{"formula": "rhombohedral MgScS2", "sg": "R-3m", "xc": "PET-OMAD-S (machine-learned potential)", "atomic volume [Å3/atom]": 17.3}
{"formula": "tetragonal Sr4Sc2C", "sg": "I4_1/amd", "case": "at 3 gigapascals", "xc": "PBEsol", "atomic volume [Å3/atom]": 30.7}